{"compound": "gas-phase dissociation Ta(NEt)F3 → Ta(NEt)F2 + F", "method": "ωB97M-V//ωB97X-D3(BJ)", "remark": "not checked against measurements", "bond strength (BDE, 0 K) [eV]": 6.48}
{"compound": "the gas-phase dissociation WCl5(NEtMe) → WCl5 + NEtMe", "method": "PBE0-D3(BJ)//ωB97X-D3(BJ)", "remark": "not checked against measurements", "bond strength (BDE, 0 K) [eV]": 2.09}
{"compound": "cleavage of the AsH–F bond in gas-phase AsHF", "method": "B2GP-PLYP-D3(BJ)//ωB97X-D3(BJ)", "remark": "not checked against measurements", "bond strength (BDE, 0 K) [eV]": 4.19}
{"compound": "gas-phase dissociation InMe3(OMe2) → InMe2(OMe2) + CH3", "method": "B2GP-PLYP-D3(BJ)//ωB97X-D3(BJ)", "remark": "not checked against measurements", "bond strength (BDE, 0 K) [eV]": 2.77}
{"compound": "gas-phase dissociation W(CO)5(NCMe) → W(CO)4(NCMe) + CO", "system": "NCMe: acetonitrile", "method": "PBE0-D3(BJ)//ωB97X-D3(BJ)", "remark": "not checked against measurements", "bond strength (BDE, 0 K) [eV]": 1.92}
{"compound": "cleavage of the SnBr2–Br bond in gas-phase SnBr3", "method": "B2GP-PLYP-D3(BJ)//ωB97X-D3(BJ)", "remark": "not checked against measurements", "bond strength (BDE, 0 K) [eV]": 1.39}
{"compound": "the gas-phase dissociation COBr → CO + Br", "method": "r²SCAN-D4//ωB97X-D3(BJ)", "remark": "not checked against measurements", "bond strength (BDE, 0 K) [eV]": 0.34}
{"compound": "cleavage of the TiF3(C2H4)–F bond in gas-phase TiF4(C2H4)", "method": "B2GP-PLYP-D3(BJ)//ωB97X-D3(BJ)", "remark": "not checked against measurements", "bond strength (BDE, 0 K) [eV]": 5.37}
{"compound": "cleavage of the CHF2CFCF3–H bond in gas-phase CF3CHFCHF2", "system": "parent molecule: 1,1,1,2,3,3-hexafluoropropane", "method": "B2GP-PLYP-D3(BJ)//ωB97X-D3(BJ)", "remark": "not checked against measurements", "bond strength (BDE, 0 K) [eV]": 4.23}
{"compound": "cleavage of the Si(SiH3)Cl–Cl bond in gas-phase Si(SiH3)Cl2", "method": "B2GP-PLYP-D3(BJ)//ωB97X-D3(BJ)", "remark": "not checked against measurements", "bond strength (BDE, 0 K) [eV]": 3.58}
{"compound": "cleavage of the WF4–F bond in gas-phase WF5", "method": "CCSD(T)//ωB97X-D3(BJ)", "remark": "not checked against measurements", "bond strength (BDE, 0 K) [eV]": 4.54}
{"compound": "reaction CaH(g) → Ca(g) + H(g)", "method": "ωB97M-V//ωB97X-D3(BJ)", "remark": "not checked against measurements", "bond strength (BDE, 0 K) [eV]": 1.67}